DFT results

crystal	theory	shortest interatomic distance across the interface [Å]	interfacial dipole energy [eV]
cubic ZnS(110) with a LaNi2(110) overlayer	r²SCAN+rVV10	2.18	-2.33